DFT results

bare Pt(111), ordered monolayer of the carboxylic acid C9H18O2 (R-COOH → RCOO* + ½ H2, R = octyl)
functional: optB88-vdW on rev-vdW-DF2 geometries
remark: not checked against measurements; a small difference, which magnifies errors
differential reaction energy per molecule from 3.75 to 4.28 molecules/nm² (negative = favorable): -1.3 eV
differential reaction energy per molecule from 4.28 to 5.00 molecules/nm² (negative = favorable): -1.3 eV

defect complex of C_O and H near the interface of amorphous HfO2 on amorphous InGaZn4O7, 3.7 Å from interface 1 on the amorphous InGaZn4O7 side
functional: HISS
remark: one site in one model; includes a wider rearrangement of the stack; the passivant doesn't stay bonded at the defect; an unsure charge correction; not checked against measurements
binding energy Eb referenced to an isolated H atom, positive for a bound state, with the defect charge unchanged at +5: 8.14 eV

ligand-exchange pathway from SiBr2(CH3)2 + Al(CH3)3 to SiBr(CH3)3 + Al(CH3)2Br in the gas phase
functional: ωB97M-V//ωB97X-D3(BJ)
remark: not checked against measurements
H(TS) − H(separated reactants) at 298 K on the singlet (S = 0) surface: 84.1 kJ mol⁻¹

PtAl2 (space group Fm-3m), O_i defect, most stable site, O next to 3 Al, host Pt displaced off the lattice sites
functional: r²SCAN
shortest O-Al interatomic distance: 1.86 Å
off-centre distance of oxygen from the closest ideal platinum site (vacated): 1.10 Å